Si, carbon–iron defect pair (C$_{\mathrm{Si}}$–Fe$_{\mathrm{i}}$), total magnetic moment 3 μB for q = +1 and 2 μB for q = 0, metastable configuration at q = 0 | DD-r2SCAN (remark: the pair isn't bound at some charges; such values missed their lab check) | vertical PL energy, conduction band electron captured by the defect at q = +1 0.20 eV | vertical photoionization energy for electron emission from charge state 0 0.43 eV | vertical emission energy for radiative hole capture at charge state 0 0.72 eV | vertical absorption energy for exciting a valence band electron to the defect at charge +1 0.95 eV
zinc-blende SiGe, zinc-on-silicon substitution (Zn$_{\mathrm{Si}}$), ordered compound, not a random alloy, M$_{tot}$(q = -1) = 1 μB, M$_{tot}$(q = -2) = 0 μB | DD-r2SCAN (remark: such values missed their lab check) | vertical PL energy, conduction band electron captured by the defect at q = -1 0.60 eV | vertical absorption energy for exciting a valence band electron to the defect at charge -1 0.50 eV
CdTe, molybdenum-on-cadmium substitution (Mo$_{\mathrm{Cd}}$), total magnetic moment 3 μB for q = +1 and 4 μB for q = 0 | HISS (remark: such values missed their lab check) | vertical PL energy, conduction band electron captured by the defect at q = +1 0.68 eV | vertical photoionization energy for electron emission from charge state 0 1.35 eV | vertical emission energy for radiative hole capture at charge state 0 0.50 eV | vertical absorption energy for exciting a valence band electron to the defect at charge +1 1.17 eV
monoclinic ZrO$_2$, selenium-on-oxygen substitution (Se$_{\mathrm{O}}$), O site in a shell of 4 Zr, mean radius 2.21 Å, charge states +5 and +4 with net moments of 1 μB and 0 μB respectively | DFT (r2SCAN) (remark: it has rearranged away from the named sites; one charge is never the lowest (negative U); an unsure charge correction; one charge would lose its carrier to a band; such energies were too low in their lab check) | vertical PL energy, conduction band electron captured by the defect at q = +5 3.69 eV